Computed values

Calculations on N substituting for O near the a-Al₂O₃/a-InGaZnO₄ interface (d = 1.8 Å from interface 2 into a-InGaZnO₄, first shell 2 In / 2 Zn) with HSE06 (remark: one site in one model; one charge is only metastable; the glass itself may hold the carrier; includes a wider rearrangement of the stack; not converged with the cell's size; an unsure charge correction; this method missed its lab check; includes rebonding) yield an ε_vert(+2→+3) − E_VBM(a-InGaZnO₄) of 0.40 eV, an E(q = +3, geometry of q = +2) − E(q = +3, relaxed geometry) of 2.81 eV and a ΔQ (+3/+2) of 24.0 amu^½ Å.

Calculations on Zn substituting for Hf near the a-HfO₂/a-InGaZnO₄ interface (d = 1.3 Å from interface 2 into a-HfO₂, local coordination 6 × O) with HSE06 (remark: one site in one model; a metastable level; includes a wider rearrangement of the stack; involves a charge at which the stack's own anions bond to each other; this method missed its lab check; includes rebonding) yield an ε_vert(-1→0) − E_VBM(a-InGaZnO₄) of 0.44 eV, an E(q = 0, geometry of q = -1) − E(q = 0, relaxed geometry) of 1.94 eV and a ΔQ (0/-1) of 10.2 amu^½ Å.